Simulation summary

| crystal | system | functional | remark | result |
|---|---|---|---|---|
| clean TiC(100) surface | ordered monolayer of the thiol C12H26S (R-SH → RS* + ½ H2, R = dodecyl), 3.57 molecules per nm², 1 per cell | optB88-vdW on rev-vdW-DF2 geometries | this kind of calculation missed its lab check; such changes were mostly too negative; noisy by about 0.05 eV | work function change upon coating -1.78 eV |
| pristine Mo(110) | ordered monolayer of the alcohol C10H5F17O (R-OH → RO* + ½ H2, R = 1H,1H,2H,2H-perfluorodecyl), 2.86 molecules per nm², 1 per cell | BEEF-vdW on rev-vdW-DF2 geometries | this kind of calculation missed its lab check; such changes were mostly too negative | work function change upon coating -0.57 eV |
| clean NiAl(110) surface | ordered monolayer of the alkyne C14H26 (R-C≡CH → RCC* + ½ H2, R = dodecyl), 3.46 molecules per nm², 2 per cell | BEEF-vdW on rev-vdW-DF2 geometries | this kind of calculation missed its lab check; such changes were mostly too negative | work function change upon coating -1.31 eV |
| α-quartz SiO2(10-10) with 7.6 vicinal silanols per nm² | ordered monolayer of the silanetriol C12H28O3Si (O-H* + R-Si(OH)3 → O-Si(OH)2R* + H2O, R = dodecyl), 3.82 molecules per nm², 1 per cell | BEEF-vdW on rev-vdW-DF2 geometries | this kind of calculation missed its lab check; such changes were mostly too negative; the silanes aren't cross-linked | coating-induced work function change Δφ from the vacuum level shift under flat-band conditions -0.21 eV |
| Si(111), with one OH on each top Si atom | ordered monolayer of the aminosilane C12H29NSi (O-H* + R-SiMe2(NMe2) → O-SiMe2R* + HNMe2, R = octyl), 2.61 molecules per nm², 1 per cell | r2SCAN+rVV10 on rev-vdW-DF2 geometries | this kind of calculation missed its lab check; such changes were mostly too negative | coating-induced work function change Δφ from the vacuum level shift under flat-band conditions -0.17 eV |
| pristine Ta(110) | ordered monolayer of the phosphonic acid C12H11O3P (R-PO(OH)2 → RPO3H* + ½ H2, R = biphenyl-4-yl), 5.21 molecules per nm², 2 per cell | r2SCAN+rVV10 on rev-vdW-DF2 geometries | this kind of calculation missed its lab check; such changes were mostly too negative; a proton has passed between the heads, so the equation gives their average form | work function change upon coating -3.01 eV |
| bare rutile TiO2(110) | ordered monolayer of the carboxylic acid C19H38O2 (R-COOH → RCOO* + H*, R = octadecyl, H* on a surface anion), 3.49 molecules per nm², 2 per cell | BEEF-vdW on rev-vdW-DF2 geometries | this kind of calculation missed its lab check; sensitive to the slab's thickness; such changes were mostly too negative | coating-induced work function change Δφ from the vacuum level shift under flat-band conditions -1.21 eV |
| pristine Pt(111) | ordered monolayer of the phosphonic acid C10H6F17O3P (R-PO(OH)2 → RPO3* + H2, R = 1H,1H,2H,2H-perfluorodecyl), 3.75 molecules per nm², 1 per cell | BEEF-vdW on rev-vdW-DF2 geometries | this kind of calculation missed its lab check; such changes were mostly too negative | work function change upon coating 0.85 eV |
| bare Rh(111) | ordered monolayer of the alcohol C8H18O (R-OH → RO* + ½ H2, R = octyl), 5.36 molecules per nm², 1 per cell | r2SCAN+rVV10 on rev-vdW-DF2 geometries | this kind of calculation missed its lab check; such changes were mostly too negative | work function change upon coating -1.57 eV |
| bare GaN(10-10) | ordered monolayer of the carboxylic acid C12H24O3 (R-COOH → RCOO* + H*, R = 11-hydroxyundecyl, H* on a surface anion), 3.04 molecules per nm², 1 per cell | optB88-vdW on rev-vdW-DF2 geometries | this kind of calculation missed its lab check; such changes were mostly too negative | coating-induced work function change Δφ from the vacuum level shift under flat-band conditions -1.07 eV |
| clean TiN(100) surface | ordered monolayer of the phosphonic acid C6H2F5O3P (R-PO(OH)2 → RPO3H* + ½ H2, R = pentafluorophenyl), 3.2 molecules per nm², 2 per cell | optB88-vdW on rev-vdW-DF2 geometries | this kind of calculation missed its lab check; such changes were mostly too negative; noisy by about 0.05 eV | work function change upon coating 1.64 eV |
| pristine m-ZrO2(001) | ordered monolayer of the amine C10H6F17N (R-NH2 → RNH2*, R = 1H,1H,2H,2H-perfluorodecyl), 2.48 molecules per nm², 2 per cell | BEEF-vdW on rev-vdW-DF2 geometries | this kind of calculation missed its lab check; such changes were mostly too negative; the surface may rebuild to a lower form; includes a rearrangement of the surface | coating-induced work function change Δφ from the vacuum level shift under flat-band conditions -0.77 eV |
| pristine Ir(111) | ordered monolayer of the phosphonic acid C11H23O3P (R-PO(OH)2 → RPO3H* + ½ H2, R = undec-10-enyl), 4.49 molecules per nm², 2 per cell | rev-vdW-DF2 | this kind of calculation missed its lab check; such changes were mostly too negative | work function change upon coating -2.37 eV |
| bare β-Mo2N(001) | ordered monolayer of the phosphonic acid C18H39O3P (R-PO(OH)2 → RPO3H* + ½ H2, R = octadecyl), 3.69 molecules per nm², 2 per cell | optB88-vdW on rev-vdW-DF2 geometries | this kind of calculation missed its lab check; r2SCAN+rVV10's magnetism here may be an artefact; such changes were mostly too negative; noisy by about 0.05 eV; protons moved, so the layer isn't quite the equation's product | work function change upon coating -1.12 eV |
| bare tetragonal SrTiO3(001), SrO-ended | ordered monolayer of the thiol C12H26S (R-SH → RS* + H*, R = dodecyl, H* on a surface anion), 3.3 molecules per nm², 1 per cell | rev-vdW-DF2 | this kind of calculation missed its lab check; such changes were mostly too negative | coating-induced work function change Δφ from the vacuum level shift under flat-band conditions 2.40 eV |
| clean ZrN(100) surface | ordered monolayer of the thiol C8H18S (R-SH → RS* + ½ H2, R = octyl), 4.77 molecules per nm², 1 per cell | BEEF-vdW on rev-vdW-DF2 geometries | this kind of calculation missed its lab check; such changes were mostly too negative | work function change upon coating 0.99 eV |